[r2SCAN] wurtzite GaN [P63mc], N_i–Si_Ga center, charge +1, Cs symmetry, local vibrational mode: the 10th highest of 11, in a phonon gap: kinetic energy distribution (KED) fraction for the Si atom in the defect = 0.42, mode kinetic energy fraction on N at 1.78 Å from the defect Si atom (higher value of 2 such neighbors) = 0.09, kinetic energy distribution (KED) fraction for the more weakly contributing of 2 N atoms located 1.78 Å from the defect Si = 0.08, mode kinetic energy fraction on the larger contributor of 2 nearby Ga atoms = 0.07, fraction of the mode's kinetic energy on a nearby Ga atom (smaller contribution of 2 such atoms) = 0.07, modal KE fraction (N neighbour, 1.76 Å from defect Si) = 0.04
[r2SCAN] cubic Y2O3, N_O–Ge_Y center, charge +3, C1 symmetry, local vibrational mode: the highest of 2, mainly a stretch of O-N: kinetic energy distribution (KED) fraction for the N atom in the defect = 0.52, modal KE fraction (O neighbour, 1.37 Å from defect N) = 0.48, tilt of the defect N atom's oscillation direction away from ⟨111⟩ = 13 °